1. Tm₄O₄(BO₃)Cl in No. 14: DFT-r2SCAN elastic constant (C11) 216 GPa, elastic constant (C12) 91.2 GPa, elastic constant (C13) 70.5 GPa, elastic constant (C22) 227 GPa, elastic constant (C23) 104 GPa, elastic constant (C33) 202 GPa
2. intermetallic FeNi₂Ir₃ in No. 12: DFT-r2SCAN net magnetic moment 0.00 μB/atom
3. C₈H₉BrOS in No. 2: r2SCAN+rVV10 electrons per atom (filled shells, C 2p) 2.7, band centre from the valence band top (filled shells, C 2p) -5.53 eV, electrons per atom (filled shells, H 1s) 0.7, band centre from the valence band top (filled shells, H 1s) -6.24 eV, electrons per atom (filled shells, O 2p) 4.4, band centre from the valence band top (filled shells, O 2p) -4.34 eV
4. gallium hafnium sulfide GaHf₄S₈ in No. 216: DFT-r2SCAN volume 21.7 Å³/atom
5. intermetallic ScIrGa in No. 62: DFT-r2SCAN reflectance (450 nm) 51 %, reflectance (550 nm) 50 %, reflectance (633 nm) 52 %, reflectance (650 nm) 53 %
6. C₂₆H₄₀FeN₂O₂ in No. 2: r2SCAN+rVV10 shifted to the HSE06 gap refractive index at long wavelengths 1.67, electronic permittivity 2.78, refractive index at 589 nm 1.69, birefringence at long wavelengths 0.096, birefringence at 589 nm 0.108, Abbe number 51
7. K2P in R-3m: r2SCAN+rVV10 shifted to the HSE06 gap computed onset above band gap 0.19 eV, onset of direct absorption at 10 per μm 1.94 eV, efficiency of an ideal solar cell 0.5 μm thick by direct absorption 19.7 %
8. C₈H₁₀Br₃Cu₂NO₂ in No. 2: r2SCAN+rVV10 elastic constant (C24) 0.5 GPa, elastic constant (C25) 1.4 GPa, elastic constant (C26) 1.8 GPa, elastic constant (C34) 3.1 GPa, elastic constant (C35) 0.9 GPa, elastic constant (C36) 0.6 GPa